compound & space group & case & method & remark & theoretical energy gap [eV] & measured \\
\hline
monoclinic Ga$_2$GeSiO$_7$(010) surface & Cm, #8 & 8.1 Å thin film & PBE+D3(BJ) & - & 2.0 & - \\
zinc-blende gallium monoarsenide(110) surface & F$\bar{4}$3m, #216 & 22.4 Å thin film & MS2 & - & 0.9 & bulk GaAs (F-43m): band gap = 1.43 eV (bulk) \\
CdMg3SeTe2S & Pmm2 & - & HSE06@PBE & - & 2.3 & - \\
monoclinic Li$_2$VO$_3$(010) surface & Cc, #9 & 12.7 Å thin film & r2SCAN meta-GGA & - & 0.0 & - \\
rhombohedral B$_2$NP(11$\bar{2}$0) surface & R3m, #160 & 4.3 Å thin film & HSE03 & doubtful: the step to a band edge, which was taken from another method's bands, may not hold here & 0.0 & - \\
trigonal GdSc$_4$In$_3$O$_{12}$ & P3m1, #156 & - & B3LYP & - & 2.8 & - \\
trigonal CdZn$_2$S$_2$Se(11$\bar{2}$0) surface & P3m1, #156 & 7.9 Å thin film & DFT (PBEsol) & - & 1.9 & - \\
lead monosulfide (PbS) & - & (001) film, roughly 12 angstroms thick & optB86b-vdW & - & 1.2 & - \\
monoclinic ordered LiGa$_{0.5}$Al$_{0.25}$In$_{0.25}$O$_2$ & C2, #5 & - & mBJ & - & 4.8 & - \\
monoclinic BiSbTe$_3$ & P2$_1$/m, #11 & sheet, 1-layer & HSE06@PBE & - & 1.3 & - \\
ordered Mg$_{0.5}$Zn$_{0.5}$O & - & (11-20) film, approximately 8 Å thick, {110} in cubic notation, with mercury replacing the outermost zinc & HSE06@PBE & - & 3.3 & - \\
GaAlN2 & P3m1 & - & GW (G₀W₀@PBE) & - & 4.3 & - \\